Calculated properties

Compound, Space group, Method, Average volume per atom [Å³ per atom]
tetragonal FeNiCu₂, "I4̄m2, tetragonal", LDA, 10.7